First-principles data

PET-MAD-S 1.6 (machine-learned potential) run on As₃InS₆ (space group Cmc2₁) finished: modulus of rigidity (Hill average) = 5.87 GPa, aggregate Young's modulus Y (VRH) = 15.42 GPa, ν_H = 0.314, v_L (polycrystal) = 2.511 km/s, shear sound speed (polycrystalline) = 1.308 km/s, Debye temperature Θ_D from the average sound velocity = 147.6 K
LDA run on Al₆AsN₅ (space group P31m) finished: average electron effective mass = 0.28 m_0
HSE06 run on Mn2N (space group P63/mmc) finished: bulk modulus B_0 = 315 GPa
RPA@r²SCAN run on AuAg (space group Pm3̄m) (remark: doubtful: it includes the strain energy of another functional's geometry) finished: heat of formation = -0.01 eV per atom [expt.: Ag0.5Au0.5 (alloy, Fm-3m): formation enthalpy = -0.95 kcal/mol, or -0.0412 eV/atom (solid solution)]
GGA-PBEsol run on AgC₅N₆H₃ (space group P2₁/c), uniaxial strain ε = -1.2% along [001] finished: theoretical minimum vertical band gap = 1.517 eV
GGA-PBEsol run on MoWCoNi₂Si₄ (space group C2), external pressure of 8 GPa finished: density of states within about 0.4 eV of the Fermi energy = 0.498 states/eV per atom
r²SCAN+rVV10 run on ZrWS₃Se (space group Pm), uniaxial strain ε = +1.5% along [001] finished: unit-cell parameter a = 5.970 Å, b-axis length = 3.431 Å, unit-cell parameter c = 6.092 Å, crystallographic density D_x = 5.992 g/cm³, mean nearest-neighbour distance = 2.479 Å, shortest W–neighbor distance in the first coordination shell = 2.440 Å
r²SCAN run on NbFeIr2 (space group P4/mmm) (remark: doubtful) finished: elastic tensor component C44 = 147.8 GPa, ν_H = 0.303, v_L (polycrystal) = 5.234 km/s, shear sound speed (polycrystalline) = 2.784 km/s, Debye temperature Θ_D from the average sound velocity = 379.7 K
GW (G0W0@r²SCAN) run on MgCdZn₄O₆ (space group P3), -1.5% equibiaxial strain in (0001) finished: theoretical E_gap = 2.51 eV
B3LYP run on TiPtS₂Se₂ (space group P3̄m1), -2.25% equibiaxial strain in (112̄0), other strain components zero finished: theoretical E_gap = 0.48 eV
HSE06 run on Mg2CdHgSeTe3 (space group Pm) finished: volume per atom = 32.7 Å^3/atom
LDA run on Zn₈Pb (space group I4/mmm) finished: theoretical E_gap = 0.00 eV
SevenNet-0+D3(BJ) (machine-learned potential) run on Zn4S2SeTe (space group P3m1), +2% uniaxial strain along [0001] finished: total energy per atom referenced to zero strain = 2.238 meV atom⁻¹, uniaxial stress (tension positive) = 1.606 GPa
r²SCAN run on Zn3CuSe4 (space group P-43m) finished: volume per atom = 22.0 Å^3/atom
r²SCAN run on Sc2AlNbO7 (space group Cm) finished: unit-cell parameter a = 6.397 Å, b-axis length = 8.875 Å, unit-cell parameter c = 5.163 Å, crystallographic density D_x = 3.708 g/cm³, mean nearest-neighbour distance = 1.859 Å
GGA-PBEsol run on Mo₃InO₉ (space group P6mm), uniaxial strain ε = +2.4% along [0001] finished: volume per atom = 14.3 Å^3/atom
r²SCAN run on Cd3HgS4 (space group R3m), +3% biaxial strain in the (11-20) plane, other dimensions held finished: mean nearest-neighbour distance = 2.598 Å, shortest Hg–neighbor distance in the first coordination shell = 2.615 Å, maximum first-shell Hg–neighbour separation r_max = 2.623 Å
DD-PBE0+SOC run on C₄H₆I₂N₂Zn (space group Cmcm), external pressure of 2 GPa finished: theoretical minimum vertical band gap = 5.988 eV
MACE-MPA-0 (machine-learned potential) run on antiperovskite Ni₃GaC finished: bulk modulus B_0 = 168 GPa
MACE-MPA-0 (machine-learned potential) run on Sn₅STe₄ (space group Imm2) finished: heat of formation = -0.31 eV per atom
MEAM (force field) run on CoNi4 (space group I4/m) finished: minimum optical phonon frequency ω_min at the Γ point (imaginary modes negative) = 212.0 cm^-1
HSE06+D3(BJ) run on V₃S₄Se₂ (space group P3m1) finished: maximum local spin moment = 1.107 Bohr magnetons
r²SCAN run on CaZrN2 (space group I41/amd) finished: volume per atom = 13.2 Å^3/atom
r²SCAN+D3(BJ)+SOC run on C7H8Se (space group P21), at 1 GPa finished: theoretical minimum vertical band gap = 3.214 eV